Calculated properties

bare Ge(100), with buckled dimers (p(2×2)) versus amorphous SiO2 with 4.1 OH per nm², initial uptake of SiHCl3 with no inhibitor, precursor at 10 Pa by transition-state theory on HSE06-D3(BJ)//r2SCAN+rVV10 (no better than guessing on published processes) (remark: r2SCAN+rVV10 missed its lab check on sticking probabilities; first steps on ideal surfaces, not a film's selectivity; one patch of a glass that a learned potential made; the limits are for a further step that takes 1 s or no time; the slab has a lower form; this approach missed its lab check on selectivity) -> lower bound on log10 of the ratio of the uptake rate on bare Ge to that on SiO₂ at 500 °C 2.4, lower bound on log10 of the ratio of the uptake rate on bare Ge to that on SiO₂ at 600 °C 0.9, upper bound of log₁₀ of the uptake rate on bare germanium relative to SiO₂ at 500 °C 3.7, upper bound of log₁₀ of the uptake rate on bare germanium relative to SiO₂ at 600 °C 3.5